DFT results

## structurally amorphous Ta$_{60}$Al$_{15}$N$_{25}$, quenched from the melt
DFT-PBEsol results
remark: a learned potential made the glass
d$_{min}$(Al–Al): 2.47 Å
shortest Al–N distance: 1.82 Å
shortest Al–Ta distance: 2.54 Å
d$_{min}$(N–N): 2.49 Å
shortest N–Ta distance: 1.97 Å
d$_{min}$(Ta–Ta): 2.55 Å